Sb2SeTe2 (space group P-1, No. 2), I substituting for Se (6-fold site), 1 out of 6 / HSE06+D3(BJ) / calculated E_LUMO − E_HOMO 0.000 eV
silver indium telluride (space group P-4m2, No. 115), Si substituting for In, 1 out of 8 / r2SCAN+SOC / calculated E_LUMO − E_HOMO 0.000 eV
Ti3InN (space group R-3m), S substituting for N, 1 in 7 / DFT-r2SCAN / calculated E_LUMO − E_HOMO 0.000 eV
Ga3As2Sb (space group P31m, No. 157) / AM05 / calculated E_LUMO − E_HOMO 0.000 eV
SrB2C2 (space group I4/mcm, No. 140), Ga substituting for B, 1 out of 16 / DFT-PBEsol / calculated E_LUMO − E_HOMO 0.000 eV
AlB5N6 (space group P3m1, No. 156), Si substituting for B (site 3 of 5), x_Si = 5% / GW (G₀W₀@HSE06) / calculated E_LUMO − E_HOMO 1.542 eV
gamma-lithium thiophosphate, I substituting for S (site 2 of 3), 1 out of 16 / revPBE0 / calculated E_LUMO − E_HOMO 2.199 eV / net spin magnetisation per cell 1 μB / maximum atom-resolved spin moment 0.272 μB
ordered In0.4Ga0.6As0.8Sb0.2 (space group F222, No. 22), Hg substituting for In, 1 out of 6 / r2SCAN+D3(BJ) / calculated E_LUMO − E_HOMO 0.000 eV
Ta2Nb5N7 (space group P-6m2, No. 187), C substituting for N (site 3 of 4), x_C = 4.76% / OFR2 / calculated E_LUMO − E_HOMO 0.000 eV
Rb2CuCl2Br2 (space group P21/c, No. 14), Ga substituting for Cu, 1 out of 4 / DFT-r2SCAN / calculated E_LUMO − E_HOMO 0.000 eV
K2B2Se7 (space group P-1, No. 2), neutral antisite Se on the B sublattice, 44-atom simulation cell / ωB97X / calculated E_LUMO − E_HOMO 5.077 eV / net spin magnetisation per cell 1 μB / maximum atom-resolved spin moment 0.425 μB
ordered HfS1.25Se0.75 (space group P3m1, No. 156), Sc substituting for Hf (site 2 of 4), 1 out of 12 / r2SCAN+rVV10 / calculated E_LUMO − E_HOMO 0.000 eV
KTlTe5 (space group Cm, No. 8), Si substituting for Tl, 1 out of 4 / DFT-PBEsol / calculated E_LUMO − E_HOMO 0.000 eV
ordered HfSnS3.5Se0.5 (space group Pm, No. 6), Bi substituting for Sn (next to 4 S and 2 Se), 1 out of 4 / HSE06+D3(BJ) / calculated E_LUMO − E_HOMO 0.000 eV
Cd4Hg3Te7 (space group R3m, No. 160), Mg substituting for Cd (site 3 of 4), 1 out of 12 / DFT-PBEsol / calculated E_LUMO − E_HOMO 0.000 eV
ordered Sc0.2In0.8N (space group Cm, No. 8), neutral native N interstitial, 30-atom simulation cell / DFT-HSE06 / calculated E_LUMO − E_HOMO 0.740 eV / net spin magnetisation per cell 1 μB / maximum atom-resolved spin moment 0.312 μB
Cs2NiP2S6 (space group P21/c, No. 14), Ba substituting for Cs, 1 out of 8 / DFT (LDA) / calculated E_LUMO − E_HOMO 0.000 eV
SrGeP2O8 (space group C2/c, No. 15), Si substituting for P, 1 out of 8 / DD-RSH-CAM / calculated E_LUMO − E_HOMO 5.617 eV / net spin magnetisation per cell 1 μB / maximum atom-resolved spin moment 0.773 μB
Sn2GeSi2 (space group P-1), As substituting for Ge, 1 in 6 / DFT-HSE06 / calculated E_LUMO − E_HOMO 0.000 eV
potassium tetrafluoroargentate(III) (space group I4/mcm, No. 140), neutral native Ag interstitial, 24-atom simulation cell / DD-r2SCANH / calculated E_LUMO − E_HOMO 0.000 eV / net spin magnetisation per cell 1 μB / maximum atom-resolved spin moment 0.397 μB
scheelite-type strontium tungstate, Cu substituting for W, 1 out of 8 / r2SCAN+rVV10 / calculated E_LUMO − E_HOMO 0.816 eV
KEuPdO3 (space group C2/m), Sr substituting for Eu, 1 in 6 / DFT-PBEsol / calculated E_LUMO − E_HOMO 0.000 eV
AgCuGa2Se2Te2 (space group C2), Zn substituting for Ga (site 1 of 2), 10% Zn / DFT (LDA) / calculated E_LUMO − E_HOMO 0.000 eV
TaNb5P6 (space group C2), Si substituting for P (site 1 of 4), 1 in 18 / DFT-PBEsol / calculated E_LUMO − E_HOMO 0.000 eV
silicon disulfide (space group P21/c, No. 14), vanadium substituting for Si, 1 out of 12 / DFT (LDA) / calculated E_LUMO − E_HOMO 0.307 eV
Rb2LiVS4 (space group Fddd, No. 70), Ti substituting for vanadium, 1 out of 4 / DFT-HSE06 / calculated E_LUMO − E_HOMO 0.000 eV
NbS3-I (space group P-1), W substituting for Nb (site 2 of 2), 1 in 8 / SOGGA / calculated E_LUMO − E_HOMO 0.000 eV
ordered Cd0.4Hg0.4Zn0.2S (space group I-4m2, No. 119), As substituting for S (next to 2 Hg and 2 Zn), x_As = 20% / DFT (LDA) / calculated E_LUMO − E_HOMO 0.000 eV
In5Al2As6Sb (space group Cm, No. 8), neutral antisite In on the Al sublattice (next to 4 As), 28-atom simulation cell / DFT (LDA) / calculated E_LUMO − E_HOMO 0.000 eV
coloradoite (mercury telluride), Sc substituting for Hg, 1 out of 16 / r2SCAN+D3(BJ)-ATM / calculated E_LUMO − E_HOMO 0.000 eV
Hg3Zn3Se2Te4 (space group Cm, No. 8), neutral Hg vacancy (site 2 of 3), 36-atom simulation cell / OFR2 / calculated E_LUMO − E_HOMO 0.000 eV
ordered W0.75Mo0.25S0.25Se1.75 (space group Pm, No. 6), neutral W vacancy (site 2 of 3), 24-atom simulation cell / r2SCAN+SOC / calculated E_LUMO − E_HOMO 0.000 eV